When TiV14Mo (space group Cmmm) is calculated with r2SCAN, the theoretical E_g is 0.00 eV.
We ran r2SCAN on YCuZn11 (space group C2/m) and found that its E_f is -0.23 eV per atom.
We ran r2SCAN+U on beta-manganese tetraborate and found that its mean Mn spin magnetic moment including the spin polarization it induces is 5 Bohr magnetons.
When Rb2AgNbO4 (space group I-4) is calculated with r2SCAN, the r2SCAN gap without SOC is 2.57 eV.
We ran r2SCAN+rVV10 on Sr2CuO2I2 (space group I4/mmm) and found that its conduction-band effective mass is 1.10 mₑ.
When ZrNiSi2 (space group Cmcm) is calculated with r2SCAN, the R(450 nm) is 52 %, the R(550 nm) is 52 %, the R(633 nm) is 57 % and the R(650 nm) is 57 %.
When C12H12CdCl2N4 (space group P-1) is calculated with r2SCAN+rVV10, the average Bader charge of Cd is 1.22 e, the average Bader charge of C is 0.23 e, the average Bader charge of N is -1.08 e, the average Bader charge of H is 0.14 e and the average Bader charge of Cl is -0.69 e.
When Nb13Rh3 (space group Amm2) is calculated with r2SCAN, the per-atom electron population of the occupied Nb(4d) states is 4.2, the band center ε_4d − E_F of occupied Nb states is -2.09 eV, the per-atom electron population of the occupied Rh(4d) states is 8.2 and the band center ε_4d − E_F of occupied Rh states is -3.17 eV.
We ran r2SCAN on YFe6Sn6 (space group Immm) (remark: metallic, and in good metals electrons carry most of the heat) and found that its K/μ is 1.59, its P-wave velocity V_P is 4.79 km s⁻¹, its transverse speed of sound is 2.80 km s⁻¹, its mean sound speed is 3.11 km s⁻¹, its Debye temperature is 356 K and its minimum lattice thermal conductivity κ_min is 0.86 W/mK.
We ran r2SCAN on Ti8CoNi3 (space group P4/mmm) (remark: metallic, and in good metals electrons carry most of the heat) and found that its K/μ is 2.18, its P-wave velocity V_P is 6.37 km s⁻¹, its transverse speed of sound is 3.40 km s⁻¹, its mean sound speed is 3.80 km s⁻¹, its Debye temperature is 465 K and its minimum lattice thermal conductivity κ_min is 1.2 W/mK.
When V6PdSb (space group Pm-3) is calculated with r2SCAN, the volume per atom is 14.7 Å^3/atom.
We ran r2SCAN on YNi4Pd8 (space group I4/mmm) and found that its ρ is 10.2 g/cm3.
When Y5Mg4Ru4 (space group I4/m) is calculated with r2SCAN, the real part of the dielectric function at 633 nm is -5.8 and the Im(ε) at 633 nm is 23.
When C2H8BiGeNS4 (space group P21) is calculated with r2SCAN shifted to the HSE06 gap + SOC, the long-wavelength refractive index is 2.37, the optical permittivity ε_opt is 5.60, the 589 nm refractive index is 2.61, the birefringence Δn at long wavelengths is 0.096, the birefringence Δn at 589 nm is 0.178 and the photon energy at which the direct absorption coefficient reaches 1 μm⁻¹ is 2.53 eV.
We ran r2SCAN on CaNbO2N (calcium niobium oxynitride) (space group Pmc21) and found that its electron effective mass m_n* (density of states) is 2.5 mₑ, its effective conduction band density of states (300 K) is 1e+20 cm⁻³, its energy separation to the next conduction band is 0.09 eV, its m_h* is 1.1 mₑ, its m_h* (DOS) is 2.7 mₑ and its valence-band effective DOS at 300 K is 1.1e+20 cm⁻³.
When KAgCO3 (potassium silver carbonate) (space group Pcca) is calculated with r2SCAN, the compression modulus is 39 GPa.